Calculated properties

DD-RSH-CAM gives Zr replacing Ca (Zr_Ca) in CaF2 in Fm-3m, No. 225 a Zr–F nearest-neighbour bond length for charge -2 of 2.36 Å and an off-center distance of the Zr dopant, charge state -2 of 0.26 Å.